Simulation summary

| crystal | symmetry | system | method | result | expt. |
|---|---|---|---|---|---|
| Sr3MnN3 | Cmcm | substitutional Pt impurity at the Mn site, 1 of 4 replaced | SevenNet-l3i5 (machine-learned potential) | substitution energy 0.60 eV | - |
| Cr23C6 | Fm-3m | - | DFT (r2SCAN) | formation energy from the elements 0.10 eV/atom | formation enthalpy = -328.44 kJ/mol (298 K) |
| Pd4Au3Al (100) surface | I4/mmm | film thickness 4.1 Å | DFT (PBEsol) | surface formation energy 1.55 J m-2 | - |
| Ca2PtPd3Al4 | P-4m2 | neutral Ca-on-Al antisite (site 3 of 3), 40-atom host supercell, chemical potentials taken from the elemental phases | r2SCAN+rVV10 | formation enthalpy 1.42 eV | - |
| TaIr | Pmma | - | r2SCAN+SOC | near-Fermi-level density of states (DOS, window half-width ≈ 0.4 eV) 0.754 states/eV per atom | - |
| Sc2Co3Ge | P6_3/mmc | - | SevenNet-0 (machine-learned potential) | elastic tensor component C44 39.41 GPa; maximum phonon frequency at Γ (simulation cell) 315.1 1/cm; Poisson's ratio (Voigt–Reuss–Hill average) 0.340; longitudinal sound velocity v_l (polycrystalline) 5.315 km/s; polycrystalline transverse sound velocity 2.618 km/s; Debye temperature (elastic) 361.5 K | - |
| SiSn (001) surface | Fmmm | slab thickness 21.9 Å, H-passivated | DFT (PBEsol) | near-Fermi-level density of states (DOS, window half-width ≈ 0.2 eV) 0.071 states/eV per atom; γ (relative to bulk and molecular H2) 0.738 J m-2 | - |
| BaPt4Si4 (100) surface | I4/m | film thickness 4.2 Å | DFT (r2SCAN) | work function Φ 4.52 eV | - |